With DFT-PBE, we obtain for Li5AgBi2 (I-42d) a net spin moment of 0.00 Bohr magnetons per atom.